Computed values

* Rh(acac)3* → Rh(acac)2* + acac* on H-precovered Rh(111) (5.1 H/nm²), 1.57 nm² cell, acac: acetylacetonate: rev-vdW-DF2 (remark: DFT didn't follow the whole path) Rh-O separation at the saddle point for the dissociating bond 2.41 Å, absolute value of the transition-state imaginary frequency, frozen slab 141 1/cm, Bader charge on the adsorbate in the transition state (net) -0.81 e, change in forward activation energy on including zero-point energy -0.07 eV